Q: What does DFT-LDA give for C substituting for Si in Pt5InSi (P4/mmm) (1 in 4)?
A: The lattice parameter a is 3.917 Å, the length of lattice vector c is 6.988 Å, the ⟨d_NN⟩ (dopant site, 8-fold coordination) is 2.412 Å and the lattice volume change on a per-atom basis is -0.988 %.

Task: estimate the GGA-PBEsol result for zinc-blende AlP (F-43m).
Answer: lattice parameter a 5.471 Å, crystal density 2.350 g/cc, average nearest-neighbor distance 2.369 Å and mean P–neighbor distance (4 nearest neighbors) 2.369 Å
Measurements on it find a = 5.42 Å (zinc blende) and a density of 2.36 g/cm³ (sphalerite, X-ray density).